DFT results

formula & symmetry & functional & remark & K/μ & speed of sound (longitudinal) [km s⁻¹] & S-wave velocity V_S [km s⁻¹] & average sound velocity [km s⁻¹] & Debye temperature θ_D [K] & minimum lattice thermal conductivity κ_min [W/mK] \\
\hline
Ti5MnIr6 & No. 71 & r2SCAN & metallic, and in good metals electrons carry most of the heat & 2.33 & 5.21 & 2.72 & 3.04 & 370 & 0.99 \\